Simulation summary

crystal, space group, system, functional, vacuum work function [eV]
Mg4Rh3Ag, R-3m, (01-18) surface, r²SCAN, 4.15
Co13Fe2, #2, (02-3) face, r²SCAN, 5.07
L10 FePd, P4/mmm, (110) surface, r²SCAN, 4.50
Ni3Cu, Pm-3m, (111) surface, r²SCAN, 4.95